Task: estimate the r2SCAN result for the (101) face of BaZn2Si2 (barium zinc silicide) (I4/mmm) (terminated by a half layer of Ba over Zn).
Answer: tensile surface stress averaged over directions 1.4 N/m

Q: What does r2SCAN give for the (10-10) face of DyNiP (dysprosium nickel phosphide) (P6_3/mmc) (terminated by a half layer of Dy over NiP)?
A: The tensile surface stress averaged over directions is -0.2 N/m.

Task: estimate the r2SCAN result for the (101) surface of Zr4NbGa3 (I4/mcm) (ending in Zr over Ga).
Answer: tensile surface stress averaged over directions 1.1 N/m

Q: What does r2SCAN give for Ti4SiN2 (100) (Cmcm) (terminated by Ti4SiN2 over Ti4SiN2)?
A: The tensile surface stress averaged over directions is 1.5 N/m.